Computed values

Formula  Case  Method  Remark  Thermodynamic charge-state transition energy (+1/0) measured from the valence band top of amorphous In₂O₃ [eV]
interstitial O near the interface of amorphous HfO2 on amorphous In2O3  0.3 Å into the amorphous HfO2 from interface 2, bonded to 1 Hf + 2 O at charge +2, bonded to 3 Hf at charge -2  HISS  one site in one model; a metastable level in HSE06; the glass itself may hold the carrier; the same calculation in HSE06 missed its lab check  0.63